DFT results

## AgAlMg₂Po₄ (#121)
Boltzmann equation in r2SCAN results
relative coherence contribution to the lattice thermal conductivity at room temperature (BTE, r2SCAN): 4.00 %
ratio of maximum to minimum directional lattice thermal conductivity at room temperature from the Boltzmann transport equation with the r2SCAN functional: 1.08
worst-direction phonon thermal conductivity kph at room temperature (Boltzmann transport, r2SCAN): 1.37 W/m-K
r2SCAN Boltzmann-equation mean phonon linewidth relative to frequency at room temperature: 2.50 %
lattice thermal conductivity (κxx + κyy + κzz)/3 at room temperature in r2SCAN: 1.45 W/m-K

## Ag2In2Te3S (C2)
Boltzmann equation in r2SCAN+rVV10 results
relative coherence contribution to the lattice thermal conductivity at room temperature (BTE, r2SCAN): 11.11 %
ratio of maximum to minimum directional lattice thermal conductivity at room temperature from the Boltzmann transport equation with the r2SCAN functional: 1.33
worst-direction phonon thermal conductivity kph at room temperature (Boltzmann transport, r2SCAN): 0.66 W/m-K
r2SCAN+vdW average phonon linewidth-to-frequency ratio at room temperature: 5.8 %
average lattice thermal conductivity at room temperature from the Boltzmann transport equation with r2SCAN: 0.80 W/m-K

## ClMnSbSe₂ (#12)
Boltzmann equation in r2SCAN results
relative coherence contribution to the lattice thermal conductivity at room temperature (BTE, r2SCAN): 17.86 %
mean phonon Γ/ω (r2SCAN, 300 K): 4.7 %

## La₆WO₁₂ (lanthanum tungsten oxide) (#148)
Boltzmann equation in r2SCAN results
relative coherence contribution to the lattice thermal conductivity at room temperature (BTE, r2SCAN): 12.09 %
ratio of maximum to minimum directional lattice thermal conductivity at room temperature from the Boltzmann transport equation with the r2SCAN functional: 1.23
worst-direction phonon thermal conductivity kph at room temperature (Boltzmann transport, r2SCAN): 3.25 W/m-K
r2SCAN Boltzmann-equation mean phonon linewidth relative to frequency at room temperature: 2.78 %
average lattice thermal conductivity at room temperature from the Boltzmann transport equation with r2SCAN: 3.50 W/m-K

## ordered In₀.₅Al₀.₅Sb (#115)
Boltzmann equation in r2SCAN+rVV10 results
relative coherence contribution to the lattice thermal conductivity at room temperature (BTE, r2SCAN): 0.28 %
ratio of maximum to minimum directional lattice thermal conductivity at room temperature from the Boltzmann transport equation with the r2SCAN functional: 1.26
worst-direction phonon thermal conductivity kph at room temperature (Boltzmann transport, r2SCAN): 13.75 W/m-K
r2SCAN Boltzmann-equation mean phonon linewidth relative to frequency at room temperature: 0.57 %
direction-averaged lattice thermal conductivity κL at room temperature from dispersion-corrected r2SCAN: 16.2 W/m-K

## ilmenite-type ZnGeO3 (R-3)
Boltzmann equation in r2SCAN results
relative coherence contribution to the lattice thermal conductivity at room temperature (BTE, r2SCAN): 3.87 %
ratio of maximum to minimum directional lattice thermal conductivity at room temperature from the Boltzmann transport equation with the r2SCAN functional: 1.49
worst-direction phonon thermal conductivity kph at room temperature (Boltzmann transport, r2SCAN): 7.15 W/m-K
r2SCAN Boltzmann-equation mean phonon linewidth relative to frequency at room temperature: 1.80 %
lattice thermal conductivity (κxx + κyy + κzz)/3 at room temperature in r2SCAN: 9.49 W/m-K

## neodymium oxysulfide (#164)
Boltzmann equation in r2SCAN+rVV10 results
relative coherence contribution to the lattice thermal conductivity at room temperature (BTE, r2SCAN): 0.48 %
ratio of maximum to minimum directional lattice thermal conductivity at room temperature from the Boltzmann transport equation with the r2SCAN functional: 1.42
worst-direction phonon thermal conductivity kph at room temperature (Boltzmann transport, r2SCAN): 12.39 W/m-K
r2SCAN Boltzmann-equation mean phonon linewidth relative to frequency at room temperature: 1.05 %
direction-averaged lattice thermal conductivity κL at room temperature from dispersion-corrected r2SCAN: 15.88 W/m-K

## CuCd₂GaS₄ (copper cadmium gallium sulfide) (#121)
Boltzmann equation in r2SCAN results
relative coherence contribution to the lattice thermal conductivity at room temperature (BTE, r2SCAN): 2.09 %
ratio of maximum to minimum directional lattice thermal conductivity at room temperature from the Boltzmann transport equation with the r2SCAN functional: 1.17
worst-direction phonon thermal conductivity kph at room temperature (Boltzmann transport, r2SCAN): 4.78 W/m-K
r2SCAN Boltzmann-equation mean phonon linewidth relative to frequency at room temperature: 2.51 %
average lattice thermal conductivity at room temperature from the Boltzmann transport equation with r2SCAN: 5.32 W/m-K
direction-averaged κL (r2SCAN, 300 K, 20 nm grains): 1.33 W/m-K

## B₂O₆ScY (#148)
Boltzmann equation in r2SCAN results
relative coherence contribution to the lattice thermal conductivity at room temperature (BTE, r2SCAN): 4.01 %
ratio of maximum to minimum directional lattice thermal conductivity at room temperature from the Boltzmann transport equation with the r2SCAN functional: 1.22
worst-direction phonon thermal conductivity kph at room temperature (Boltzmann transport, r2SCAN): 7.65 W/m-K
r2SCAN Boltzmann-equation mean phonon linewidth relative to frequency at room temperature: 1.70 %
lattice thermal conductivity (κxx + κyy + κzz)/3 at room temperature in r2SCAN: 8.77 W/m-K

## Sr3AlO4F (I4/mcm)
Boltzmann equation in r2SCAN results
relative coherence contribution to the lattice thermal conductivity at room temperature (BTE, r2SCAN): 26.02 %
ratio of maximum to minimum directional lattice thermal conductivity at room temperature from the Boltzmann transport equation with the r2SCAN functional: 1.12
worst-direction phonon thermal conductivity kph at room temperature (Boltzmann transport, r2SCAN): 1.74 W/m-K
r2SCAN Boltzmann-equation mean phonon linewidth relative to frequency at room temperature: 5.35 %
lattice thermal conductivity (κxx + κyy + κzz)/3 at room temperature in r2SCAN: 1.87 W/m-K

## BaPo (Fm-3m)
Boltzmann equation in r2SCAN results
relative coherence contribution to the lattice thermal conductivity at room temperature (BTE, r2SCAN): 1.00 %
ratio of maximum to minimum directional lattice thermal conductivity at room temperature from the Boltzmann transport equation with the r2SCAN functional: 1.00
worst-direction phonon thermal conductivity kph at room temperature (Boltzmann transport, r2SCAN): 5.59 W/m-K
r2SCAN Boltzmann-equation mean phonon linewidth relative to frequency at room temperature: 1.10 %
average lattice thermal conductivity at room temperature from the Boltzmann transport equation with r2SCAN: 5.59 W/m-K
direction-averaged κL (r2SCAN, 300 K, 20 nm grains): 2.15 W/m-K

## KInTe₂ (potassium indium telluride) (#140)
Boltzmann equation in r2SCAN+rVV10 results
relative coherence contribution to the lattice thermal conductivity at room temperature (BTE, r2SCAN): 3.36 %
ratio of maximum to minimum directional lattice thermal conductivity at room temperature from the Boltzmann transport equation with the r2SCAN functional: 2.82
worst-direction phonon thermal conductivity kph at room temperature (Boltzmann transport, r2SCAN): 1.10 W/m-K
r2SCAN Boltzmann-equation mean phonon linewidth relative to frequency at room temperature: 2.38 %
average lattice thermal conductivity at room temperature from the Boltzmann transport equation with r2SCAN: 1.76 W/m-K